* rhombohedral Ga$_2$Ti$_5$N$_3$ [#166], Au at infinite dilution: r2SCAN enthalpy of solution of Au -0.28 eV, Au dissolution enthalpy under solute-saturated conditions 0.21 eV, relaxation volume of the Au solute 2.8 Å³
* rhombohedral Ti$_4$MoC$_5$ [#166], Au at infinite dilution: r2SCAN enthalpy of solution of Au 3.27 eV, Au dissolution enthalpy under solute-saturated conditions 3.34 eV, relaxation volume of the Au solute 17.8 Å³
* tetragonal FeCo$_4$ [#87], Au at infinite dilution: r2SCAN enthalpy of solution of Au 0.95 eV, Au dissolution enthalpy under solute-saturated conditions 0.95 eV, relaxation volume of the Au solute 7.0 Å³
* orthorhombic PtSi$_2$ [#58], Au at infinite dilution: r2SCAN enthalpy of solution of Au 0.28 eV, Au dissolution enthalpy under solute-saturated conditions 0.30 eV, relaxation volume of the Au solute 3.5 Å³